DFT results

Crystal & Functional & Remark & Formation energy (against CH4(g), NH3(g) and H2(g)) [eV] \\
\hline
Al/Ni-terminated NiAl(110) with adsorbed CHCHNH & optB88-vdW//rev-vdW-DF2 & the same calculation in rev-vdW-DF2 missed its lab check & 2.21 \\